Computed values

[HSE06] MoHfSb₄ (Cm): cell volume per atom = 22.7 Å³/atom